Crystal & Symmetry & System & Theory & Remark & Result \\
\hline
wurtzite ZnO & P63mc & Pt on Zn's site, neutral, 2 unpaired electrons, Pt relaxed off the site, 1e20 defects/cm³ & HSE06 (partly with r²SCAN force constants) + T-matrix and Boltzmann transport & the same calculation in r2SCAN missed its lab check; leaves out scattering by the defect's spin or reorientation & mean phonon-defect scattering rate (1.5 THz) 23 ns⁻¹; mean phonon-defect scattering rate (2 THz) 95 ns⁻¹; mean phonon-defect scattering rate (3 THz) 52 ns⁻¹; mean phonon-defect scattering rate (4 THz) 51 ns⁻¹ \\
GaInZnO$_4$ & R3m & indium-site rhodium, modeled as ordered, uncharged defects at 1E20/cm³ & HSE06 (partly with r²SCAN force constants) + T-matrix and Boltzmann transport & the same calculation in r2SCAN missed its lab check; the real, disordered material conducts heat much less well & mean phonon-defect scattering rate (0.5 THz) 0.0042 ns⁻¹; mean phonon-defect scattering rate (1 THz) 0.065 ns⁻¹; mean phonon-defect scattering rate (1.5 THz) 0.34 ns⁻¹; mean phonon-defect scattering rate (2 THz) 1.0 ns⁻¹; mean phonon-defect scattering rate (3 THz) 33 ns⁻¹; mean phonon-defect scattering rate (4 THz) 26 ns⁻¹ \\
wurtzite BeO & P63mc & Ga on Be's site, charge -1, no free-carrier scattering, 1e20 defects/cm³ & PBEsol (partly with r²SCAN force constants) + T-matrix and Boltzmann transport & the same calculation in r2SCAN missed its lab check on dopants that give free carriers; the defect's scattering is probably a little low & mean phonon-defect scattering rate (3 THz) 540 ns⁻¹; mean phonon-defect scattering rate (4 THz) 88 ns⁻¹; mean phonon-defect scattering rate (6 THz) 110 ns⁻¹; mean phonon-defect scattering rate (8 THz) 180 ns⁻¹; mean phonon-defect scattering rate (12 THz) 180 ns⁻¹; mean phonon-defect scattering rate (16 THz) 190 ns⁻¹ \\
cassiterite (SnO$_2$) & - & tin-site copper, charge state -1, 2 unpaired electrons, free-carrier scattering neglected, defect concentration 1 × 10²⁰ cm⁻³ & r²SCAN + T-matrix and Boltzmann transport & this method missed its lab check on dopants that give free carriers; the defect's scattering is probably a little low; leaves out scattering by the defect's spin or reorientation & mean phonon-defect scattering rate (1.5 THz) 0.55 ns⁻¹; mean phonon-defect scattering rate (2 THz) 1.8 ns⁻¹; mean phonon-defect scattering rate (3 THz) 18 ns⁻¹; mean phonon-defect scattering rate (4 THz) 48 ns⁻¹; mean phonon-defect scattering rate (6 THz) 44 ns⁻¹; mean phonon-defect scattering rate (8 THz) 39 ns⁻¹ \\
hexagonal InN & - & indium-site vanadium, 1E20 defects/cc, defect charge +2, free-carrier scattering off & r²SCAN + T-matrix and Boltzmann transport & this method missed its lab check on dopants that give free carriers; the defect's scattering is probably a little low; the change in the bonds probably reaches beyond the atoms calculated & mean phonon-defect scattering rate (0.5 THz) 0.015 ns⁻¹; mean phonon-defect scattering rate (1 THz) 0.26 ns⁻¹; mean phonon-defect scattering rate (1.5 THz) 1.6 ns⁻¹; mean phonon-defect scattering rate (2 THz) 6.4 ns⁻¹; mean phonon-defect scattering rate (3 THz) 47 ns⁻¹; mean phonon-defect scattering rate (4 THz) 77 ns⁻¹ \\
zinc blende Ge$_{0.5}$Si$_{0.5}$ & - & nitrogen interstitial, ordered model, q = +1, n$_{def}$ = 1×10²⁰ cm⁻³, without phonon-carrier scattering & PBEsol (partly with r²SCAN force constants) + T-matrix and Boltzmann transport & the same calculation in r2SCAN missed its lab check on dopants that give free carriers; rough, as its electronic state depends on the k-points; the real, disordered material conducts heat much less well; rough, as an atom is too loosely held to be harmonic; the force constants are rough & mean phonon-defect scattering rate (0.5 THz) 0.12 ns⁻¹; mean phonon-defect scattering rate (1 THz) 6.8 ns⁻¹; mean phonon-defect scattering rate (1.5 THz) 49 ns⁻¹; mean phonon-defect scattering rate (2 THz) 40 ns⁻¹; mean phonon-defect scattering rate (3 THz) 74 ns⁻¹; mean phonon-defect scattering rate (4 THz) 60 ns⁻¹ \\
C & Fd-3m & Ca on C's site, charge +2, 2 unpaired electrons, no free-carrier scattering, 1e20 defects/cm³ & HSE06 (partly with r²SCAN force constants) + T-matrix and Boltzmann transport & the same calculation in r2SCAN missed its lab check on dopants that give free carriers; leaves out scattering by the defect's spin or reorientation; rough, as its spin state depends on the k-points & mean phonon-defect scattering rate (4 THz) 170 ns⁻¹; mean phonon-defect scattering rate (6 THz) 180 ns⁻¹; mean phonon-defect scattering rate (8 THz) 32 ns⁻¹; mean phonon-defect scattering rate (12 THz) 70 ns⁻¹; mean phonon-defect scattering rate (16 THz) 170 ns⁻¹; mean phonon-defect scattering rate (24 THz) 150 ns⁻¹ \\